Simulation summary

HSE06 ΔSCF on r2SCAN geometries gives an O atom (neighbours Zn at 2.06 Å (which has 4 O), In at 2.11 Å (5 O), In at 2.15 Å (5 O), In at 2.24 Å (6 O); 2.32 Å from the defect) at an O vacancy (charge +2; the missing O was bonded to 2 In, 1 Ga and 1 Zn; nearest metals In at 2.3 Å, In at 2.3 Å, Zn at 2.5 Å, Ga at 2.9 Å and Ga at 3.2 Å) in non-crystalline InGaZnO4 (remark: not checked against measurements; a learned potential made the glass; without the cell's charged background, about 0.2 eV higher per unit of positive charge) an O 1s binding energy relative to the average for oxygen in the defect-free film of 0.86 eV.